{"formula": "hydroxylated m-ZrO2(-111) at a bridging OH coverage of 4.5 nm⁻²", "case": "surface Zr atom (bonded to 6 O, and to O of the adsorbate; 1.5 Å below the adsorbate-free surface's top heavy atom; one of 2 alike) beside intact adsorbed RuO4, at a coverage of 0.75/nm²", "xc": "PBEsol ΔSCF on r2SCAN+rVV10 geometries", "remark": "its lab check passed, but had no case like this; its calibration, in a metal, may not carry over; a bond of the surface opens; less sure for a transition metal in a compound", "EB(Zr 3d5/2) (adsorbate-free surface E_vac = 0, calibrated to one experimental line) [eV]": 185.76}